Calculated properties

At the DFT-PBE level, the monoclinic ordered Hf$_{0.5}$Ti$_{0.5}$O$_{2}$(010) surface (P2$_{1}$/m) (5.5 Å film) shows an E$_{vac}$ − E$_{VBM}$ of 7.3 eV.

At the DFT-PBEsol level, the wurtzite MgSe(11$\bar{2}$0) surface (4.2 Å film) shows an E$_{vac}$ − E$_{VBM}$ of 6.4 eV.

At the PBEsol+D3 level, the tetragonal SrCdGeTe$_{4}$(100) surface (P$\bar{4}$2m) (4.2 Å film) shows an E$_{vac}$ − E$_{VBM}$ of 5.2 eV.

According to vdW-DF-cx, the (010) surface of CdSb (Pbca) (4.1 Å film) has an E$_{vac}$ − E$_{VBM}$ of 4.5 eV.

According to HSE06@PBE, the (100) surface of orthorhombic MgGeN2 (Pna21) (11.1 Å film) has an E$_{vac}$ − E$_{VBM}$ of 5.7 eV.

According to DFT (r2SCAN), the monoclinic Mg$_{2}$CdZnO$_{4}$(010) surface (Cm) (8.4 Å film) has an E$_{vac}$ − E$_{VBM}$ of 5.9 eV.

According to hybrid DFT (HSE06), a nanosheet of Ge$_{4}$H (with Br for the outermost H) has an E$_{vac}$ − E$_{VBM}$ of 5.9 eV.

At the DFT-PBEsol level, a (110) thin film of HgTe (about 12 Å thick, with S for the outermost Te) shows an E$_{vac}$ − E$_{VBM}$ of 5.2 eV.